DFT results

clean TiN(100) surface, N atom (in C9H17HfN2; bonded to 2 C and Hf, and to Ti of the surface; one of 2 alike) of the adsorbed product of the step HfCp(NMe2)3 → Hf(C5H5)(NMe2)2* + NMe2*, coverage 0.86 per nm² by r2SCAN+rVV10 (remark: the program warned about the relaxation's electronic state; the product may have lower forms) -> shortest bond length N-C 1.46 Å, longest bond length N-C 1.47 Å, bond length N-Hf 2.17 Å, bond length N-Ti (to the surface) 2.28 Å, height above the adsorbate-free surface's top heavy atom 2.2 Å
clean GaAs(110) surface, N atom (in C2H6N; bonded to 2 C, and to Ga of the surface) of the adsorbed product of the step SiMe3(NMe2) → SiMe3* + NMe2*, coverage 0.74 per nm² by r2SCAN+rVV10 (remark: the product may have lower forms) -> shortest bond length N-C 1.44 Å, longest bond length N-C 1.45 Å, bond length N-Ga (to the surface) 1.87 Å, height above the adsorbate-free surface's top heavy atom 1.6 Å